First-principles data

formula  space group  case  functional  remark  result
θ-TaN  P-6m2  Va_{N}-mediated S_{N} diffusion, path: the lowest for long-range travel within one plane  GGA-PBEsol  a rival form or path lies close; not checked against measurements  migration energy Em at ΔV/V0 = -1.5% (hydrostatic) 4.592 eV; migration energy Em at ΔV/V0 = +1.5% (hydrostatic) 4.455 eV; diffusion barrier at -2% equibiaxial strain in the (001) plane 4.656 eV; diffusion barrier at +2% equibiaxial strain in the (001) plane 4.360 eV; lowest migration barrier over all orientations with uniaxial stress along [100] giving -1% strain 4.461 eV; lowest migration barrier over all orientations with uniaxial stress along [100] giving +1% strain 4.453 eV
cubic Sc2O3  Ia-3  Va_{Sc}-mediated Hf_{Sc} diffusion, path: the lowest for long-range travel, charge -2  r²SCAN  a rival form or path lies close; not checked against measurements  migration energy Em at ΔV/V0 = -1.5% (hydrostatic) 3.112 eV; migration energy Em at ΔV/V0 = +1.5% (hydrostatic) 3.225 eV; activation energy for migration in the most favorable orientation, (001) biaxial strain of -2% 2.776 eV; activation energy for migration in the most favorable orientation, (001) biaxial strain of +2% 2.908 eV; lowest migration barrier over all orientations with uniaxial stress along [110] giving -1% strain 3.084 eV; lowest migration barrier over all orientations with uniaxial stress along [110] giving +1% strain 3.120 eV
c-BAs  -  Pt_{i} diffusion, path: the lowest for long-range travel, charge 0  r²SCAN  not checked against measurements  migration energy Em at ΔV/V0 = -1.5% (hydrostatic) 1.147 eV; migration energy Em at ΔV/V0 = +1.5% (hydrostatic) 0.994 eV; activation energy for migration in the most favorable orientation, (001) biaxial strain of -2% 1.146 eV; activation energy for migration in the most favorable orientation, (001) biaxial strain of +2% 0.848 eV; lowest migration barrier over all orientations with uniaxial stress along [110] giving -1% strain 1.014 eV
α-quartz GeO2  P3_121  Mo_{i} diffusion, path: the lowest for long-range travel along one line, charge +2  r²SCAN  a rival form or path lies close; the supercell may bias an open shell's anisotropy; not checked against measurements  migration energy Em at ΔV/V0 = -1.5% (hydrostatic) 1.249 eV; migration energy Em at ΔV/V0 = +1.5% (hydrostatic) 1.285 eV; diffusion barrier at -2% equibiaxial strain in the (001) plane 1.212 eV; diffusion barrier at +2% equibiaxial strain in the (001) plane 1.333 eV; lowest migration barrier over all orientations with uniaxial stress along [100] giving -1% strain 1.271 eV; lowest migration barrier over all orientations with uniaxial stress along [100] giving +1% strain 1.300 eV
B1 TaC  -  Va_{Ta}-mediated In_{Ta} diffusion, path: the lowest for long-range travel  GGA-PBEsol  a rival form or path lies close; not checked against measurements  migration energy Em at ΔV/V0 = -1.5% (hydrostatic) 5.627 eV; migration energy Em at ΔV/V0 = +1.5% (hydrostatic) 5.176 eV; activation energy for migration in the most favorable orientation, (001) biaxial strain of -2% 5.620 eV; activation energy for migration in the most favorable orientation, (001) biaxial strain of +2% 4.618 eV; lowest migration barrier over all orientations with uniaxial stress along [100] giving -1% strain 5.370 eV; lowest migration barrier over all orientations with uniaxial stress along [100] giving +1% strain 5.225 eV
cubic Ni  Fm-3m  Va_{Ni}-mediated Re_{Ni} diffusion, path: the lowest for long-range travel  RPBE  a rival form or path lies close; this method missed its lab check  migration energy Em at ΔV/V0 = -1.5% (hydrostatic) 1.654 eV; migration energy Em at ΔV/V0 = +1.5% (hydrostatic) 1.651 eV; activation energy for migration in the most favorable orientation, (111) biaxial strain of -2% 1.602 eV; activation energy for migration in the most favorable orientation, (111) biaxial strain of +2% 1.593 eV; lowest migration barrier over all orientations with uniaxial stress along [100] giving -1% strain 1.608 eV; lowest migration barrier over all orientations with uniaxial stress along [100] giving +1% strain 1.568 eV
BN  F-43m  Ca migration by the vacancy mechanism, path: the lowest for long-range travel, on B's site, paired with a vacancy of B, charge -4  r²SCAN  not checked against measurements  migration energy Em at ΔV/V0 = -1.5% (hydrostatic) 4.035 eV; migration energy Em at ΔV/V0 = +1.5% (hydrostatic) 4.016 eV; activation energy for migration in the most favorable orientation, (001) biaxial strain of -2% 4.022 eV; activation energy for migration in the most favorable orientation, (001) biaxial strain of +2% 3.896 eV; lowest migration barrier over all orientations with uniaxial stress along [110] giving -1% strain 4.064 eV; lowest migration barrier over all orientations with uniaxial stress along [110] giving +1% strain 3.854 eV
zircon-type HfSiO4  -  Va_{O}-mediated C_{O} diffusion, path: the lowest for long-range travel along one line, charge -2  r²SCAN  a rival form or path lies close; not checked against measurements  migration energy Em at ΔV/V0 = -1.5% (hydrostatic) 3.935 eV; migration energy Em at ΔV/V0 = +1.5% (hydrostatic) 3.622 eV; diffusion barrier at -2% equibiaxial strain in the (001) plane 3.792 eV; diffusion barrier at +2% equibiaxial strain in the (001) plane 3.656 eV; lowest migration barrier over all orientations with uniaxial stress along [100] giving -1% strain 3.790 eV; lowest migration barrier over all orientations with uniaxial stress along [100] giving +1% strain 3.762 eV